Calculated properties

rhombohedral BiLiCl6 (space group #148), +2% strain applied along the [0001] axis by HSE06+D3(BJ) => theoretical band gap 1.82 eV
monoclinic ordered Hf0.5Zr0.5SnS4 (space group #6), +2% isotropic strain within the (001) plane by PET-OMAD-S+D3(BJ) (machine-learned potential) => energy relative to the unstrained cell 5.368 meV/atom, mean in-plane stress, positive in tension 1.967 GPa
trigonal ordered W0.5Mo0.5SeTe (space group #156), -1.5% isotropic strain within the (0001) plane by HSE => theoretical smallest direct gap 1.766 eV
monoclinic ordered W0.4Mo0.6 (space group #12) by SevenNet-0 (machine-learned potential) => volume 16.1 Å³ per atom
TiRuCoNi (space group F-43m) by GGA-PBEsol => lattice constant a 5.841 Å, density 8.883 g/cm³, mean distance to the nearest neighbour 2.529 Å
TaNbRu2 (space group P4/mmm), +0.8% biaxial strain in the (001) plane by GGA-PBEsol => lattice constant a 3.056 Å, lattice constant c 6.703 Å, density 12.63 g/cm³, mean distance to the nearest neighbour 2.702 Å, shortest distance from Ru to its first shell of neighbours 2.668 Å, longest distance from Ru to its first shell of neighbours 3.130 Å
orthorhombic PtZrSi4 (space group #38) by GGA-PBEsol => volume 15.2 Å³ per atom
tetragonal TiPbSr2O6 (space group #99) by SevenNet-0 (machine-learned potential) (remark: doubtful: it relaxed to a cell whose proportions differ from the given one's by over 8%) => volume 15.4 Å³ per atom
rhombohedral ordered InGa0.5Al0.5O3 (space group #146), +3% strain applied along the [0001] axis by GGA-PBE => energy relative to the unstrained cell 5.808 meV/atom, uniaxial stress, positive in tension 5.913 GPa
orthorhombic Ru2NbSr3O9 (space group #65) by GGA-PBE => energy of formation -2.22 eV per atom
hexagonal InBP2 (space group #187), in the unit cell of GaBP2 by rVV10 => mean distance to the nearest neighbour 2.099 Å, mean distance from the In site to its 3 nearest neighbours 2.099 Å
MgZnO2 (space group P3m1) by PET-MAD-S 1.6 (machine-learned potential) => shear modulus (Hill average) 45.06 GPa, Young's modulus (Hill average) 121.3 GPa, energy relative to the Cm structure 0.71 meV/atom
orthorhombic WS3 (space group #74), -1% isotropic strain within the (010) plane by GFN1-xTB (tight binding) => density of states within about 0.2 eV of the Fermi level 0.428 states/eV per atom, energy relative to the unstrained cell 2.051 meV/atom, mean in-plane stress, positive in tension -2.018 GPa
InTe (space group P63/mmc) by PW91 => density of states within about 0.2 eV of the Fermi level 0.319 states/eV per atom, mean Fermi velocity 8.236 10⁵ m/s
monoclinic NbGaSe4 (space group #10) by PBE+D2 (remark: doubtful: it includes the strain energy of another functional's geometry) => energy of formation -0.52 eV per atom
trigonal In3Ag6Au5 (space group #156), -2.25% isotropic strain within the (0001) plane by GGA-PBEsol => strain normal to the (0001) plane 2.392 %